## B1 Br1 O3 Sr2 in P321
DFT-PBEsol results
lowest zone-centre optic mode frequency (negative when imaginary): 16.67 cm^-1
mean electronic dielectric constant ε∞: 2.888
static refractive index n(0) averaged over directions: 1.700
double refraction (ne − no): -0.040

## C6H12N2Te4 in P-1
PBEsol+D3(BJ) results
lowest zone-centre optic mode frequency (negative when imaginary): 44.30 cm^-1